DFT results

compound  space group  case  method  remark  highest phonon wavenumber at q = 0 (without LO–TO splitting) [cm⁻¹]
GaAl4NAs4  No. 44  external pressure of 6 GPa  PBEsol  without LO-TO splitting  720
omega-phase Zr  -  -  PBEsol  without LO-TO splitting  148
KLa2TaS4O2  No. 2  -  r2SCAN  without LO-TO splitting  650
intermetallic CaZr2Pt3  No. 123  -  PBEsol  without LO-TO splitting  206
ordered Sn0.125Si0.875  No. 8  +0.8% biaxial strain parallel to (001)  PBEsol  without LO-TO splitting  493
hafnium tungsten titanium silicide HfWTi2Si4  No. 6  -  PBEsol  without LO-TO splitting  462
MgSiPAs  I212121  -  HSE06  without LO-TO splitting  477
Sr2TeBr2  No. 166  +2.25% strain applied along the [0001] axis  rev-vdW-DF2  without LO-TO splitting  159